DFT-HSE06 run on hexagonal Ir3Ru(0001) (P63/mmc), 10.9 Å thick film finished: theoretical energy gap = 0.0 eV
DFT-r2SCAN run on AlTa2, (101) film, ~10 Å thick finished: theoretical energy gap = 0.0 eV
HSE06+D3(BJ) run on VSnS4 (C2/m), sheet, 2 layers (remark: doubtful: the cells may be in different spin or electronic states, so their differences needn't come from the stated change) finished: theoretical energy gap = 0.5 eV
DFT-HSE06 run on CaY4Pt5, (101) film, about 10 Å thick ({510} on the underlying cubic axes), with Ni for the outermost Pt finished: theoretical energy gap = 0.0 eV
DFT-PBEsol run on monoclinic BiCsN(110) (C2/m), 9.2 Å thick film finished: theoretical energy gap = 0.0 eV
DFT-HSE06 run on trigonal FeO6RuSr (P312) finished: theoretical energy gap = 1.7 eV
DFT-HSE06 run on Ba2ZnBi2 (Cmc21), (100) surface, 7.3 Å film finished: theoretical energy gap = 0.8 eV
BLYP run on Fe2NiPd3, (100) film, film thickness ca. 12 Å, Miller indices {112} in the underlying tetragonal lattice, Mn substitution at the outermost Fe positions finished: theoretical energy gap = 0.0 eV